Computed values

With r2SCAN, we obtain for Zn₅CdSnO₈ (space group Immm) (remark: doubtful: the cell and its end members may not have kept one structure) a mixing energy relative to Cd₆SnO₈ and Zn₆SnO₈ in the Fm-3m structure of 28.12 meV atom⁻¹.
With HSEsol, we obtain for Zn₄Cd₂SnO₈ (space group I4/mmm) (remark: doubtful: it includes the strain energy of another functional's geometry) a mixing energy relative to Cd₆SnO₈ and Zn₆SnO₈ in the Fm-3m structure of 78.92 meV atom⁻¹.